First-principles data

* the reaction Mo((CH3)3CN)2(N(CH3)2)2* → Mo((CH3)3CN)2(N(CH3)2)* + N(CH3)2* on Mo(321) precovered with 7.8 O per nm², 1.67 nm² cell: rev-vdW-DF2 (remark: the layer rearranges into a higher form than its reference, and a lower one may exist) r(Mo···N) of the scissile bond in the transition structure 2.89 Å, magnitude of the TS imaginary frequency with the slab atoms held fixed 147 cm⁻¹, q_Bader(ads) at the TS -1.31 e, ZPE(TS) − ZPE(reactant state) -0.01 eV